- a Si vacancy with added 3 H near the interface of SiO2 on 4H-SiC(11-20), 2.3 Å into the 4H-SiC from interface 1: DFT (r2SCAN) (remark: one site in one model; this method missed its lab check) C–H bond length in charge state -1 1.084 Å, harmonic C–H stretching wavenumber in charge state -1 3159 cm⁻¹, anharmonic C-H stretch wavenumber, charge state -1 3041 cm⁻¹, harmonic ν(C-D) at q = -1 2320 cm⁻¹, anharmonic ν(C-D), q = -1 2256 cm⁻¹